Task: estimate the PBEsol result for L12 Zr₃Al (pressure: 2 GPa).
Answer: total EPC strength λ 0.399 and electron mean free path at 300 K 4.995 nm

Q: What does r²SCAN give for CaLi in Pm-3m?
A: The total EPC strength λ is 0.171 and the electron mean free path at 300 K is 21.33 nm.

Task: estimate the r²SCAN result for fcc Ca ([001], [110] shear strain component = +3%) (remark: doubtful).
Answer: total EPC strength λ 0.125

Q: What does PBEsol give for cubic RuTi in Pm3̄m (in the RuAl lattice)?
A: The total EPC strength λ is 0.140 and the electron mean free path at 300 K is 37.17 nm.

Task: estimate the PBEsol result for alpha-Zr (uniaxial strain ∥ [112̄0]: +2.4%) (remark: doubtful).
Answer: total EPC strength λ 1.148
Experiment gives unstrained Zr (P63/mmc) an electron–phonon coupling constant of 0.41 (empirical value).

Q: What does PBEsol give for NaCl-type YAs (remark: doubtful)?
A: The total EPC strength λ is 0.109.

Q: What does r²SCAN give for cubic HfC in Fm3̄m (in the TaC lattice)?
A: The total EPC strength λ is 0.146 and the electron mean free path at 300 K is 37.49 nm.

Task: estimate the PBEsol result for hcp Cd in P6₃/mmc (biaxially strained by -1.5% in the (101̄0) plane).
Answer: total EPC strength λ 0.407 and electron mean free path at 300 K 17.48 nm
Measurements on unstrained Cd (P63/mmc) find an electron–phonon coupling constant of 0.42 (empirical value).